First-principles data

Crystal  Space group  Case  Method  Remark  Substitution energy [eV]
elpasolite-type FeLiK₂F₆  Fm3̄m, No. 225  Cl-for-F substitution, on 1 of 24 sublattice sites  r²SCAN  -  2.75
NiTi₂ZrSi₄  Pm, No. 6  Hf-for-Zr substitution, on 1 of 4 sublattice sites  r2SCAN+rVV10  -  0.23
Hf3TiS8  P2  Bi substituting for Hf (site 2 of 3), 1 in 6  HSE06  doubtful: it includes the strain energy of another functional's geometry  5.31
Mg2Hf2Pt3  R3m  Cd substituting for Mg (13-fold site), 1 in 8  PBEsol  -  0.73
Cr₂PdTe₄  I4₁/amd, No. 141  Ti-for-Cr substitution, on 1 of 8 sublattice sites  r²SCAN  -  -1.02
InNbMg₂  P4/mmm, No. 123  Cd-for-In substitution, on 1 of 8 sublattice sites  rev-vdW-DF2  doubtful: it includes the strain energy of another functional's geometry  0.34
Ga₄NPAs₂  Amm2, No. 38  Te-for-As substitution, on 1 of 8 sublattice sites  PET-MAD-S 1.6 (machine-learned potential)  -  0.40
Pd₁₄MgSb  P4/mmm, No. 123  Pt-for-Pd substitution (site 1 of 5), on 1 of 28 sublattice sites  r2SCAN+SOC  -  -0.10
WAl5  P6322  Ru substituting for W, 1 in 6  SevenNet-l3i5 (machine-learned potential)  -  -0.64
AlGa₇P₆As₂  Cmm2, No. 35  Te-for-As substitution, on 1 of 4 sublattice sites  SevenNet-l3i5+D3(BJ) (machine-learned potential)  -  0.27
PdNi2Ge2  P1  In substituting for Pd (12-fold site), 1 in 6  LDA  doubtful: it includes the strain energy of another functional's geometry  1.66
Ni₄CaSi₆  I4̄2m, No. 121  Sn-for-Si substitution (8-fold site), on 1 of 18 sublattice sites  HSE06  -  0.63